First-principles data

- Ta diffusion along the Σ3 (112)[1-10] symmetric tilt grain boundary in fcc Rh: DFT-PBEsol (remark: the same calculation in r2SCAN missed its lab check) segregation energy from its most stable site in bulk Rh (negative if bound) -0.11 eV